Task: estimate the DFT (r2SCAN) result for interstitial He in Zr3Cu2P4 (R-3m).
Answer: binding energy of one added He atom -1.44 eV, volume that one added He atom takes up 4.4 Å³ and change of the cell's net moment with one He atom added 0.00 μB

Q: What does hybrid DFT (HSE06) give for Lu4 O35 S1 Ta12 (Cm)?
A: The theoretical band gap is 3.03 eV.

Task: estimate the DFT (r2SCAN) result for As1 O5 Ta1 (Ama2).
Answer: volume 15.2 Å³ per atom

Task: estimate the DFT (r2SCAN) result for B5 In1 Mo5 (Cmmm).
Answer: density 8.46 g/cm³, energy above competing phases 20 meV/atom, cohesive energy 6.05 eV/atom and states at Fermi level 0.31 per eV per atom

Task: estimate the hybrid DFT (HSE06) result for O2 Sn1 Zn1 (Pnnm).
Answer: theoretical band gap 3.25 eV

Task: estimate the an estimate of Ce³⁺'s light (r2SCAN+U ΔSCF and a learned potential's force constants) result for K2Ba5Mg3H18 (R-3m).
Answer: estimated Stokes shift of Ce³⁺ 0.20 eV and estimated width of each of Ce³⁺'s two emission bands at 300 K 243 meV

Task: estimate the DFT (r2SCAN) result for the (331) face of Co2 Ge1 Sc1 (Fm-3m).
Answer: work function 3.57 eV

Task: estimate the r2SCAN+rVV10 result for ordered CuTe0.75S0.25 (I-42m).
Answer: energy of formation -0.10 eV per atom

Q: What does an optimally tuned hybrid with spin-orbit coupling give for Ca2 Cd1 O3 (C2/m)?
A: The theoretical band gap is 4.70 eV.

Q: What does hybrid DFT (HSE06) give for Al2 Ca1 La2 Li4 N6 (C2/m)?
A: The energy of formation is -1.02 eV per atom.

Q: What does DFT (r2SCAN) give for Al2 Ru3 Sc1 (Cmmm)?
A: The density is 7.78 g/cm³, the energy above competing phases is 9 meV/atom, the cohesive energy is 5.67 eV/atom and the states at Fermi level is 0.83 per eV per atom.

Q: What does hybrid DFT (HSE06) give for N2 Sc1 Y1 (Pna2_1)?
A: The theoretical band gap is 1.74 eV.

Q: What does G0W0 with spin-orbit coupling give for Al2 As1 Ga3 O10 (C2/m)?
A: The theoretical band gap is 6.13 eV.

Task: estimate the HSE06+D3 result for Cd1 Li2 S4 Sn1 (Pmn2_1).
Answer: net moment 0.00 μB per atom

Task: estimate the DFT (r2SCAN) result for Pd5Tl (C2/m).
Answer: volume 16.0 Å³ per atom

Task: estimate the r2SCAN+rVV10 result for Al2 Cu2 S2 Se8 Si5 (C2).
Answer: density 3.74 g/cm³ and cohesive energy 4.11 eV/atom